At the HSE06 hybrid DFT level, Tl2MgSiS4 (I-42m) (remark: without LO-TO splitting) shows a highest zone-center phonon of 519 cm⁻¹.